formula	space group	theory	bulk modulus [GPa]
orthorhombic Pd3HgO6	Cmmm	PBEsol	194
BeAl2Se4	I-4	PET-OMat-S (machine-learned potential)	45